{"compound": "Sc2Mg", "space_group": "Cmcm", "method": "DFT (LDA)", "computed VBM–CBM gap [eV]": 0.00}
{"compound": "CoCrO₃", "space_group": "R3̄, #148", "method": "hybrid DFT (HSE06)", "computed VBM–CBM gap [eV]": 3.60}
{"compound": "Nb₅CN₄", "space_group": "P6̄m2, #187", "method": "vdW-DF-cx", "atomic volume [Å^3/atom]": 10.9}
{"compound": "TiAuZnAl", "space_group": "F4̄3m, #216", "method": "OFR2", "density of states within about 0.2 eV of the Fermi energy [states/eV per atom]": 0.754, "mean carrier speed at the Fermi energy [10⁵ m/s]": 2.743}
{"compound": "K₂MoOF₅", "space_group": "I4mm, #107", "method": "optB88-vdW", "ΔHf [eV atom⁻¹]": -2.94}
{"compound": "Ti₅Ru", "space_group": "P4/mmm, #123", "method": "DFT (PBEsol)", "atomic volume [Å^3/atom]": 15.8}
{"compound": "ordered In₀.₅Al₀.₅", "space_group": "P1̄, #2", "system": "on the lattice of InSn", "method": "HISS+SOC", "density of states within about 0.2 eV of the Fermi energy [states/eV per atom]": 0.435, "mean carrier speed at the Fermi energy [10⁵ m/s]": 13.97}
{"compound": "BaAu₂B₂", "space_group": "I4/mmm, #139", "method": "vdW-DF-cx", "ΔHf [eV atom⁻¹]": 0.23}